Calculated properties

HfSn2S5Se (P3m1) | optPBE-vdW | atomic volume: 24.5 Å³/atom
Rh₃CuAl₂ (P4/mmm, #123) | r2SCAN meta-GGA | atomic volume: 13.0 Å³/atom
ScZn₂ (P6/mmm, #191) | DFT-LDA | atomic volume: 16.1 Å³/atom
Ba₂CdB₂O₆ (C2/m, #12), [010] axis strained uniaxially by +3% | r²SCAN+rVV10 | atomic volume: 13.5 Å³/atom
Sn2S2SeTe (P3m1) | HSE06+D3(BJ) | atomic volume: 24.3 Å³/atom
Hf2NiAl3 (R-3m) | MACE-MPA-0 (machine-learned potential) | atomic volume: 16.4 Å³/atom
RaBaSe₂ (R-3m, #166) | optB88-vdW | atomic volume: 37.9 Å³/atom
InSn (P4/mmm), +1% uniaxial strain along [100] | optPBE-vdW (remark: doubtful: the k-mesh, or the interpolation on it, may be too coarse) | atomic volume: 28.7 Å³/atom
NbRuNiAl (P4mm, #99) | AM05 | atomic volume: 13.7 Å³/atom
MoTi (Pm-3m) | GGA-PBEsol | atomic volume: 15.3 Å³/atom
Ba₃Sr₄O₇ (Immm, #71), [001] axis strained uniaxially by -3.6% | rigid-ion Morse (force field) | atomic volume: 18.4 Å³/atom
HfPdCuGe₂ (I-4m2, #119) | HSE03 | atomic volume: 16.0 Å³/atom